Computed values

Compound, System, Method, Remark, Result
one Cl2 molecule on free-standing monolayer h-BN with a triangular nine-atom hole (six B and three N) whose 9 rim atoms each carry one H, in its physisorption well, HSE06-D3(BJ) on r2SCAN+rVV10 geometries, -, calculated gap between the filled and empty levels at Γ (in a periodic sheet of 96 atoms) 2.93 eV
the aqueous cleavage of the Ge-H bond of GeH(SiH3)(OH)-H (a cluster model of SiGe) by F⁻, "3 further explicit waters, etchant at 1 mol/L, associative path", LC-ωPBE-D3(BJ)/SMD//B3LYP-D4, "this method missed its lab check; rough, as its top isn't a saddle; ωB97M-V's barriers for Ge and SiGe are far above those from measured etch rates", "Gibbs energy barrier at 25 °C (largest rise from the reactants or any minimum reached first) 158.9 kJ/mol; log10 of the Eyring rate per bond in s⁻¹ (25 °C, 1 mol/L of etchant) -15.1"
gas-phase dissociative electron attachment e⁻ + InMe2(NSi2H6) → InMe2 + NSi2H6⁻, -, PBE0-D3(BJ)//ωB97X-D3(BJ), not checked against measurements, thermochemical threshold energy at 0 K 0.70 eV
RhCl3* + H* → RhCl2* + HCl* step on the (110) surface of RhAl with mixed Al/Rh termination, -, r2SCAN+rVV10//rev-vdW-DF2, this method puts whole depositions too far uphill, reaction energy (each species adsorbed separately) 0.86 eV
amorphous InGaZnO4, "O atom (neighbours Zn at 1.93 Å (which has 4 O), In at 2.06 Å (6 O), In at 2.12 Å (5 O)), defect-free, quenched sample 2, 1 eV broadening, energy scale calibrated to ZnO's measured peak", r2SCAN with half a core hole, not checked against measurements; a learned potential made the glass, peak cross-section of the O K-edge absorption (1st of 3 peaks) 0.89 Mb; peak cross-section of the O K-edge absorption (2nd of 3 peaks) 1.18 Mb; peak cross-section of the O K-edge absorption (3rd of 3 peaks) 0.42 Mb
β-silicon nitride, "P–B defect pair (PSi–BSi), charge 0, atom: P with 4 N at 1.63 to 1.69 Å, part of the defect", PBEsol ΔSCF on r2SCAN geometries, "such values missed their lab check, which had only other elements", core-level P 2p binding-energy shift (relative to P on Si's site at charge +1) -0.74 eV
IrCl(CO)3(a) → Ir(CO)3(a) + Cl(a) on the Ir(111) facet, -, harmonic transition-state theory on RPBE//rev-vdW-DF2, it probably has a faster way to split, "log10 of the forward rate constant in s⁻¹ (200 °C) 11.5; log10 of the forward rate constant in s⁻¹ (300 °C) 11.7; log10 of the forward rate constant in s⁻¹ (400 °C) 11.8; log10 of the backward rate constant in s⁻¹ (300 °C, per site at unit coverages) 8.1; log10 of the reaction probability per collision from the gas (300 °C) 0.0"
originally bare (10-10) face of wurtzite-type ZnO after uptake of 6.0 HBr molecules per square nanometer, 1.34 nm² cell, r2SCAN+rVV10, "a rebuilt layer, which a real surface needn't reach", mean Bader charge before the modification (surface Zn bonded to 1 Br of the added atoms) 1.24 e; mean Bader charge after the modification (surface Zn bonded to 1 Br of the added atoms) 1.22 e; mean length of the intact back bonds to O before the modification (surface Zn bonded to 1 Br of the added atoms) 1.888 Å; mean length of the intact back bonds to O after the modification (surface Zn bonded to 1 Br of the added atoms) 2.011 Å